According to r²SCAN+rVV10, Cs2Ge2Se5 (P-43m) has a D_calc of 3.70 g/cm³ and a cohesion energy of 3.38 eV per atom. Experimentally, Cs2Ge2Se5 (monoclinic) has a density of 4.26 g/cm³ (calculated from X-ray cell).
According to r²SCAN+rVV10, Li2HgCl4 (I-42m) has a D_calc of 3.58 g/cm³ and a cohesion energy of 2.84 eV per atom.
At the r2SCAN level, SbAsO4 (P21/m) shows a D_calc of 4.72 g/cm³, an energy above the lowest-energy combination of other phases of 21 meV atom⁻¹ and a cohesion energy of 4.17 eV per atom.
According to r²SCAN+rVV10, Cs2CaCl4 (I4/mmm) has a D_calc of 3.05 g/cm³, an energy above the lowest-energy combination of other phases of 7 meV atom⁻¹ and a cohesion energy of 3.87 eV per atom.
At the r²SCAN+rVV10 level, SrPdSb (P63/mmc) shows a D_calc of 6.48 g/cm³, an energy above the lowest-energy combination of other phases of -24 meV atom⁻¹, a cohesion energy of 4.06 eV per atom and a D(E_F) of 0.77 per eV per atom.
According to r2SCAN, LiMgSi (P-62m) has a D_calc of 1.88 g/cm³, a cohesion energy of 2.80 eV per atom and a D(E_F) of 0.143 per eV per atom.
At the r2SCAN level, LiYPb (Pnma) shows a D_calc of 7.03 g/cm³, an energy above the lowest-energy combination of other phases of -79 meV atom⁻¹, a cohesion energy of 3.52 eV per atom and a D(E_F) of 0.18 per eV per atom.
According to r2SCAN, KNb2S4 (Pmm2) has a D_calc of 3.69 g/cm³, a cohesion energy of 5.08 eV per atom and a D(E_F) of 0.371 per eV per atom.
At the r²SCAN+rVV10 level, FeIn2GaTe4 (C2) shows a D_calc of 6.05 g/cm³, an energy above the lowest-energy combination of other phases of 166 meV atom⁻¹ and a cohesion energy of 3.11 eV per atom.
At the r²SCAN+rVV10 level, CsBr2F (P4mm) shows a D_calc of 4.02 g/cm³ and a cohesion energy of 2.67 eV per atom.
At the rev-vdW-DF2 level, SnI2Cl6 (I4/m) shows a D_calc of 3.35 g/cm³ and an energy above the lowest-energy combination of other phases of 60 meV atom⁻¹.
At the r2SCAN level, Er2Pd6B (Fm-3m) shows a D_calc of 11.43 g/cm³, an energy above the lowest-energy combination of other phases of 6 meV atom⁻¹ and a D(E_F) of 1.04 per eV per atom.